Computed values

Compound  Space group  System  Functional  Remark  Result
Mg6NbV2Pb3  C2/m  -  MACE-MPA-0 (machine-learned potential)  without LO-TO splitting  highest phonon wavenumber at q = 0 (without LO–TO splitting) 251 cm-1
tetragonal VMo2B2  P4/mbm  -  PET-OMAD-S (machine-learned potential)  -  Voigt–Reuss–Hill shear modulus 180.6 GPa; E_VRH 444.8 GPa; elastic constant C11 511.0 GPa; elastic constant C12 151.6 GPa; elastic constant C13 165.2 GPa; elastic constant C33 502.1 GPa
tetragonal Ba2TaSnO6  P4/mmm  -1.5% uniaxial strain along [110]  DFT (r2SCAN)  -  density of electronic states g(E) within roughly 0.2 eV on either side of the Fermi level 0.107 states/eV per atom; E_strained − E_unstrained 2.304 meV atom⁻¹; axial stress under uniaxial loading (tensile positive) -3.385 GPa
rhombohedral CsBaF3  R3c  -  HSE06+BSE  -  n at 589 nm including e–h interaction 1.578
PtFe2Pd  P4/mmm  -  mBEEF  -  density of electronic states g(E) within roughly 0.4 eV on either side of the Fermi level 0.631 states/eV per atom; spin polarisation near the Fermi level -56.76 %; max. atomic spin moment ms 3.218 Bohr magnetons
tetragonal NiPtCu8  P4/m  +0.8% biaxial strain in the (001) plane  DFT (PBEsol)  -  average volume per atom 12 A^3/atom
hexagonal ZrCu3  P63/mmc  -  r2SCAN-L  -  average volume per atom 15 A^3/atom
hexagonal niobium monoselenide  P63/mmc  -  DFT-LDA  -  density of electronic states g(E) within roughly 0.2 eV on either side of the Fermi level 0.718 states/eV per atom; avg. Fermi velocity vF 5.037 10⁵ m/s
Pb3Ge2SeTe4  R3m  -  DFT (PBEsol)  -  calculated direct gap Eg,dir 0.423 eV
BaRhAl6  P4/mmm  -  DFT (r2SCAN)  -  intrinsic resistivity at 300 K 17 μΩ-cm
orthorhombic RuTaCN  Amm2  -  DFT (PBEsol)  -  density of electronic states g(E) within roughly 0.2 eV on either side of the Fermi level 0.491 states/eV per atom
In3Ga4P7  R3m  on the lattice of In3Ga4As7  DFT (PBEsol)  -  calculated direct gap Eg,dir 0.176 eV
tetragonal EuNiZnAl2  I4mm  -  DFT (PBEsol)  -  average volume per atom 18 A^3/atom
monoclinic Rb2Zn2OSeS  Cm  -  DFT-LDA  -  average volume per atom 22 A^3/atom
Sr3YO  Pm-3m  -  DFT-LDA  -  lowest optical phonon frequency at Γ (imaginary shown as negative) 105.7 cm-1
tetragonal potassium orthovanadate  I-42m  +1% biaxial strain in the (001) plane  DFT (r2SCAN)  -  E_strained − E_unstrained 0.351 meV atom⁻¹; average in-plane stress (tensile positive) 0.275 GPa